## the aqueous cleavage of the Hf-N bond of HfF3-NHHf(OH)3 (a cluster model of the oxidised surface of a nitride of Hf) by H2O2 (keeping its O-O bond), 3 further explicit waters, etchant at 1 mol/L, a path on which the metal first binds the new group
ωB97M-V/SMD//B3LYP-D4 results
remark: this method missed its lab check; the metal has fewer neighbors than in many solids, so may react far more easily than its film; the metal may hold too few waters; ωB97M-V's barriers on metals are below measured ones; forms with a further bridge, which can be much lower, were left out
free energy of activation ΔG_act (25 °C, max. rise from reactants or any prior minimum): 73.0 kJ mol⁻¹
log10 of the per-bond transition state theory rate in s⁻¹ at 25 °C in 1 M etchant: 0.0